reaction Mo((CH3)3CN)2(N(CH3)2)2* + H* → Mo((CH3)3CN)2(N(CH3)2)* + HN(CH3)2* on Si-terminated tetragonal MoSi2(112) precovered with 4.8 H per nm², 1.65 nm² cell | rev-vdW-DF2 (remark: the surface itself rearranges) | TS Mo···N distance (bond cleavage): 3.80 Å | nitrogen-hydrogen distance in the activated complex (bond being formed): 1.51 Å | absolute value of the transition-state imaginary frequency, frozen slab: 1079 cm^-1 | net atomic Bader charges summed over the adsorbate in the transition state: -0.77 e | change in forward activation energy on including zero-point energy: -0.10 eV